Computed values

An Al(i) center in SnNbO4 (space group Cm, no. 8) was studied in the study of a defect (r²SCAN, against HSE06's band edges, with one trapped carrier's self-interaction removed), where its mid-gap defect formation energy in the most favourable chemical-potential limit equals 0.81 eV and its midgap interstitial formation energy E_form relative to the elemental phase equals -3.29 eV.
Within the study of a defect (r²SCAN, against HSE06's band edges), interstitial Cl in Bi3InO6 (space group R-3) is found to have a mid-gap defect formation energy in the most favourable chemical-potential limit of 1.94 eV and a midgap interstitial formation energy E_form relative to the elemental phase of 0.19 eV.
A Se(i) center in SnSe5 (space group C2/m, no. 12) was studied in the study of a defect (r²SCAN+rVV10, against HSE06's band edges), where its mid-gap defect formation energy in the most favourable chemical-potential limit equals 0.25 eV and its midgap interstitial formation energy E_form relative to the elemental phase equals 0.25 eV.
A H(i) center in Hg3ZnS4 (space group P-43m, no. 215) was studied in the study of a defect (r²SCAN+rVV10, against HSE06's band edges), where its mid-gap defect formation energy in the most favourable chemical-potential limit equals 0.64 eV.
A C(i) center in ZnIn2SnAs4 (space group I-42m, no. 121) was studied in the study of a defect (r²SCAN+rVV10, against HSE06's band edges), where its mid-gap defect formation energy in the most favourable chemical-potential limit equals 4.40 eV and its midgap interstitial formation energy E_form relative to the elemental phase equals 4.40 eV.
A Na(i) center in Ga4SnSb2Te (space group I-42m, no. 121) was studied in the study of a defect (r²SCAN+rVV10, against HSE06's band edges), where its mid-gap defect formation energy in the most favourable chemical-potential limit equals 1.24 eV and its midgap interstitial formation energy E_form relative to the elemental phase equals -0.12 eV.
Within the study of a defect (r²SCAN+rVV10, against HSE06's band edges), interstitial Se in Cu2CdGeTe3Se (space group Cm) is found to have a mid-gap defect formation energy in the most favourable chemical-potential limit of 1.88 eV and a midgap interstitial formation energy E_form relative to the elemental phase of 1.47 eV.
Within the study of a defect (r²SCAN, against HSE06's band edges), a Cu(Zr) center in Pb8Zr5Ti3O24 (space group Pm, no. 6) is found to have a mid-gap defect formation energy in the most favourable chemical-potential limit of 0.21 eV.
A Sb(Te) center in CuZn2GaTe4 (space group I-42m, no. 121) was studied in the study of a defect (r²SCAN, against HSE06's band edges), where its mid-gap defect formation energy in the most favourable chemical-potential limit equals 0.51 eV.
Within the study of a defect (r²SCAN+rVV10, against HSE06's band edges), P on Se's site in δ-GaSe (space group P63mc) is found to have a mid-gap defect formation energy in the most favourable chemical-potential limit of 0.61 eV.
Within the study of a defect (r²SCAN+rVV10, against HSE06's band edges), a Ge(Se) center in Cd4SeS3 (space group Pmn2_1, no. 31) is found to have a mid-gap defect formation energy in the most favourable chemical-potential limit of 2.43 eV.
Within the study of a defect (r²SCAN, against HSE06's band edges), a Ca(i) center in thortveitite-type Y2Si2O7 is found to have a mid-gap defect formation energy in the most favourable chemical-potential limit of 1.58 eV and a midgap interstitial formation energy E_form relative to the elemental phase of -1.06 eV.